Ga$_{2}$Mg$_{5}$ (space group Ibam), (0 2 1) slab, outermost layer Mg, subsurface Mg and MgGa$_{2}$; r²SCAN; electron work function: 3.85 eV
rutile TiO$_{2}$ (space group P4$_{2}$/mnm), (1 0 0) slab, outermost layer O, subsurface Ti; r²SCAN; tensile surface stress τ averaged over in-plane directions: -0.1 N/m
Mg (space group Im-3m), (100) surface, ending in half a plane of Mg over Mg; r²SCAN; tensile surface stress τ averaged over in-plane directions: 1.1 N/m
ordered WSe$_{0.5}$S$_{1.5}$ (space group Pm), selenium vacancy, growth conditions giving the lowest defect formation energy; r2SCAN+rVV10 with HSE06 band edges; E$_{f}$(q = 0, E$_{F}$ = E$_{VBM}$): 1.81 eV; E$_{f}$(q = -1, E$_{F}$ = E$_{VBM}$): 2.85 eV; E$_{f}$(q = -2, E$_{F}$ = E$_{VBM}$): 4.44 eV
ZnRb$_{2}$H$_{4}$ (space group Pnma), (1 0 0) slab, outermost layer Rb, subsurface H; r²SCAN; tensile surface stress τ averaged over in-plane directions: 0.2 N/m
orthorhombic ScLaO$_{3}$ (space group Pnma), lanthanum self-interstitial; r2SCAN with HSE06 band edges (remark: further charges may be stable); transition level ε(+3/+2) measured from the VBM: 4.13 eV; transition level ε(+3/+2) measured down from the CBM: 1.72 eV; transition level ε(+2/+1) measured from the VBM: 4.56 eV; transition level ε(+2/+1) measured down from the CBM: 1.29 eV; transition level ε(+1/-1) measured from the VBM: 4.69 eV; transition level ε(+1/-1) measured down from the CBM: 1.16 eV
C$_{11}$H$_{18}$CdO$_{10}$ (space group P$\bar{1}$), (0 1 0) slab, outermost layer 4 H (out of H$_{4}$O), subsurface H, CHO, O (out of H$_{4}$O) and H, from the bulk band edges; r2SCAN+rVV10; electron affinity: 1.55 eV
HgCu$_{2}$SiS$_{4}$ (space group Pmn2$_{1}$), hydrogen interstitial, growth conditions giving the lowest defect formation energy; r2SCAN with HSE06 band edges; defect formation energy at mid-gap: 1.56 eV
NbAgRb$_{2}$S$_{4}$ (space group Fddd), rubidium vacancy, growth conditions giving the lowest defect formation energy; r2SCAN+rVV10 with HSE06 band edges (remark: further charges may be stable); E$_{f}$(q = 0, E$_{F}$ = E$_{VBM}$): 1.31 eV; E$_{f}$(q = -1, E$_{F}$ = E$_{VBM}$): 2.00 eV
W$_{2}$BaO$_{6}$ (space group C2/m), (1 1 $\bar{1}$) slab, outermost layer 2 O, subsurface W; r2SCAN+U; energy of occupied surface states above the valence band maximum: 0.27 eV; tensile surface stress τ averaged over in-plane directions: 1.0 N/m
V$_{2}$MgAg$_{2}$BaO$_{8}$ (space group P$\bar{3}$), lithium replacing magnesium; r2SCAN with HSE06 band edges (remark: further charges may be stable); transition level ε(0/-1) measured from the VBM: 0.94 eV; transition level ε(0/-1) measured down from the CBM: 3.48 eV
2H-MoS$_{2}$, chlorine-rhenium pair (Cl$_{S}$–Re$_{Mo}$); r²SCAN; transition level ε(+2/+1) measured from the VBM: -0.08 eV; transition level ε(+1/0) measured from the VBM: 0.39 eV